Calculated properties

Crystal, Symmetry, Case, Theory, Result
HfS₂Se₆TiZr₂, Pm, 1/1 superlattice, LAK, hole effective mass (harmonic mean over directions) 0.333 m0
Fe₂Ta₃, I4/mmm, -, EAM (force field), elastic constant C44 58.72 GPa; maximum zone-centre vibrational frequency of the computational cell 213.3 cm^-1; Hill-averaged Poisson ratio 0.382; longitudinal sound velocity vl (polycrystalline) 3.555 km s⁻¹; S-wave velocity of the polycrystalline material 1.555 km s⁻¹; Debye temperature derived from elastic moduli 212.2 K
CoCr₃Nb₂, R-3m, -, DFT (PBEsol), volume 13 Å³ per atom
AlCd₂Rh₄Ti, P4/mmm, -, DFT (PBEsol), D(E) averaged from about 0.4 eV below to about 0.4 eV above EF 0.295 states/eV per atom